| compound | symmetry | method | result |
|---|---|---|---|
| natalyite (NaVSi₂O₆) | - | revTPSS | net magnetic moment μ 0.20 μB/atom |
| Pb₂O₃ | P2₁/c | RPBE | unit-cell parameter a 7.802 Å; b 5.830 Å; lattice constant c 8.123 Å; beta 112.32 deg |